Mg4SSe3 (Amm2) by vdW-DF-cx -> electron band mass 0.21 m_e
C₄H₉PO₄S (Pc, monoclinic), +1% [001] uniaxial strain by r2SCAN+rVV10 (remark: doubtful) -> electron band mass 3.12 m_e
PtS₄Sn (P2/c, monoclinic) by LAK -> electron band mass 0.45 m_e
BeAs2 (C2/c), at 4 GPa by TM (remark: doubtful) -> electron band mass 0.38 m_e
C12H8AgN5Se3 (C2) by rVV10 (remark: doubtful) -> electron band mass 0.64 m_e
SrCuTeF (P4/nmm) by HSEsol -> electron band mass 0.32 m_e
O₃SnZr (Amm2, orthorhombic), +0.5% (010) biaxial strain by LMBJ -> electron band mass 0.43 m_e
Al₅As₅GaSb (Pmm2, orthorhombic) by PBEsol -> electron band mass 0.19 m_e
SiH₄ (monosilane) (I4̄3m, cubic), -2.4% biaxial strain in (111), no Poisson relaxation by HSE06+D3 (remark: doubtful) -> electron band mass 0.85 m_e
C4H10F4PbS2 (P21/c) by rVV10 (remark: doubtful) -> electron band mass 3.87 m_e
C₄H₄N₈ (P2₁/c, monoclinic), at a pressure of 0.5 GPa by r2SCAN+D4 -> electron band mass 1.58 m_e
GeH₃Cl (germyl chloride) (Cmc2₁, orthorhombic), at a pressure of 1 GPa by HLE17 -> electron band mass 0.69 m_e